## 4H-SiC [P63mc], interstitial H next to interstitial O, 4H polytype, charge +1, Cs symmetry
RPBE at r2SCAN's lattice results
hydrogen–carbon bond distance in the defect center: 1.100 angstrom
oxygen–carbon bond distance in the defect center: 1.421 angstrom